DFT results

- Ga₂PBi (110) surface in I4̄2d, 6.2 Å film: HISS computed band gap 0.6 eV